DFT results

When rhombohedral ScGaIn$_{2}$O$_{6}$ (scandium gallium indium oxide) (R3) is calculated with PET-OMat-S+D3(BJ) (machine-learned potential), the cell volume per atom is 11.9 Å3/atom.
We ran HSEsol on a two-dimensional (2D) nanosheet of HfSe$_{2}$ (hafnium selenide) and found that its E$_{vac}$ − E$_{CBM}$ is 4.88 eV.